* the reaction TaCl5(g) + 13/2 Si2Cl6(g) → TaSi2(s) + 11 SiCl4(g): CCSD(T) with measured sublimation enthalpies and rev-vdW-DF2's formation energy of the solid 298 K reaction enthalpy -3.13 eV
* TiI₄(g) + 4 SiH₂Cl₂(g) → TiSi₂(s) + 2 SiI₂(g) + 8 HCl(g): CCSD(T) with measured sublimation enthalpies and rev-vdW-DF2's formation energy of the solid 298 K reaction enthalpy 8.36 eV
* reaction Ru(cymene)(chd)(g) + 5/2 CH3OH(g) → Ru(s) + 8 C2H4(g) + 5/2 CO(g), chd: 1,3-cyclohexadiene, cymene: p-cymene: ωB97M(2) with measured sublimation enthalpies (remark: the same calculation in ωB97M-V missed its lab check) 298 K reaction enthalpy 6.08 eV
* reaction MoCp(CO)2(NO)(g) + 1/6 (CH3)3CNH2(g) → Mo(s) + 1/6 CH3C(CH2)CH3(g) + 11/8 CH2CHCCH(g) + 3/2 CO2(g) + 7/12 N2(g): ωB97M(2) with measured sublimation enthalpies (remark: the same calculation in ωB97M-V missed its lab check) 298 K reaction enthalpy 0.91 eV
* reaction Rh(EtCp)(CO)2(g) + 5/4 O2(g) → Rh(s) + cyclo[C(CHCH3)CHCHCHCH](g) + 2 CO2(g) + 1/2 H2O(g): ωB97M(2) with measured sublimation enthalpies (remark: the same calculation in ωB97M-V missed its lab check) 298 K reaction enthalpy -4.84 eV
* reaction Ru(tmm)(CO)3(g) + 20/3 [Al(CH3)2Cl]2(g) + 4/3 H2(g) → RuAl2(s) + 14/3 AlH(CH3)2(g) + 20/3 Al(CH3)Cl2(g) + 2 C2H2(g) + 3 CO(g) + 32/3 CH3(g), tmm: trimethylenemethane: ωB97M(2) with measured sublimation enthalpies and rev-vdW-DF2's formation energy of the solid (remark: the same calculation in ωB97M-V missed its lab check) 298 K reaction enthalpy 34.51 eV
* reaction IrF6(g) + 3 H2O(g) → Ir(s) + 3/2 O2(g) + 6 HF(g): ωB97M(2) with measured sublimation enthalpies (remark: the same calculation in ωB97M-V missed its lab check) 298 K reaction enthalpy 0.32 eV
* reaction 2 Al(CH3CH(CH2)CH3)3(g) + 1/2 [RhCl(PF3)2]2(g) → RhAl(s) + Al(CH3CH(CH2)CH3)2Cl(g) + 4 CH3C(CH2)CH3(g) + 2 PF3(g) + 2 H2(g): ωB97M(2) with measured sublimation enthalpies and rev-vdW-DF2's formation energy of the solid (remark: the same calculation in ωB97M-V missed its lab check) 298 K reaction enthalpy 0.46 eV
* the reaction NiCp(NO)(g) + 7/2 SiH2I2(g) → NiSi2(s) + CpH(g) + 3/2 SiI2(g) + 1/2 N2(g) + H2O(g) + 4 HI(g): ωB97M-V with measured sublimation enthalpies and rev-vdW-DF2's formation energy of the solid (remark: this method missed its lab check) 298 K reaction enthalpy -0.67 eV
* the reaction 3 IrF6(g) + 35/4 SiH4(g) → Ir3Si5(s) + 15/4 SiF4(g) + 16 H2(g) + 3 HF(g): ωB97M-V with measured sublimation enthalpies and rev-vdW-DF2's formation energy of the solid (remark: this method missed its lab check) 298 K reaction enthalpy -48.16 eV
* overall reaction TaBr<sub>5</sub>(g) + 5 Al(CH<sub>3</sub>)<sub>3</sub>(g) → Ta(s) + 5 Al(CH<sub>3</sub>)<sub>2</sub>Br(g) + 5 CH<sub>3</sub>(g): CCSD(T) with measured sublimation enthalpies 298 K reaction enthalpy 5.83 eV
* the reaction Ni(PF3)4(g) + 3/2 AlH(CH3)2(g) → NiAl(s) + 1/2 Al(CH3)3(g) + 4 PF3(g) + 3/2 CH4(g): ωB97M(2) with measured sublimation enthalpies and rev-vdW-DF2's formation energy of the solid (remark: the same calculation in ωB97M-V missed its lab check) 298 K reaction enthalpy 0.95 eV
* reaction Sc(acac)3(g) + 3 [AlCl3]2(g) + 6 H2(g) → Al3Sc(s) + 3 Al(acac)Cl2(g) + 12 HCl(g), acac: acetylacetonate: ωB97M-V with measured sublimation enthalpies and rev-vdW-DF2's formation energy of the solid (remark: this method missed its lab check) 298 K reaction enthalpy 13.65 eV
* reaction RhF6(g) + 5/2 SiH2Cl2(g) → RhSi(s) + 3/2 SiF4(g) + 5 HCl(g): ωB97M(2) with measured sublimation enthalpies and rev-vdW-DF2's formation energy of the solid (remark: the same calculation in ωB97M-V missed its lab check) 298 K reaction enthalpy -15.62 eV
* the reaction MoCl5(g) + 2 SiHCl3(g) + 9/2 H2(g) → MoSi2(s) + 11 HCl(g): ωB97M-V with measured sublimation enthalpies and rev-vdW-DF2's formation energy of the solid (remark: this method missed its lab check) 298 K reaction enthalpy 2.04 eV
* reaction NbF<sub>5</sub>(g) + 13/4 SiH<sub>2</sub>Cl<sub>2</sub>(g) → NbSi<sub>2</sub>(s) + 5/4 SiF<sub>4</sub>(g) + 13/2 HCl(g): CCSD(T) with measured sublimation enthalpies and rev-vdW-DF2's formation energy of the solid 298 K reaction enthalpy -0.30 eV